Computed values

InP (F-43m) with Sb on 6.25% of the P sites (1.2×10²¹ cm⁻³), periodic array of neutral dopants, at the undoped r2SCAN+rVV10 lattice, site symmetry -43m
functional: r2SCAN meta-GGA
remark: not checked against measurements
mean nearest-neighbor distance of Sb: 2.738 Å
displacement of Sb from the lattice site: 0.00 Å
mean nearest-neighbor distance of the replaced atom in the undoped host: 2.549 Å

ZnTe (F-43m) with Sb replacing 3.12% of the Te atoms (5.6×10²⁰ cm⁻³), dopants: neutral and periodic, lattice: undoped r2SCAN+rVV10, site symmetry: -43m
functional: r2SCAN meta-GGA
remark: not checked against measurements
mean nearest-neighbor distance of Sb: 2.564 Å
displacement of Sb from the lattice site: 0.00 Å
mean nearest-neighbor distance of the replaced atom in the undoped host: 2.633 Å